[LDA] cubic La3 Mg1 O1 [Pm-3m, no. 221], at 2 GPa: density of states within about 0.2 eV of the Fermi level = 0.779 states/eV per atom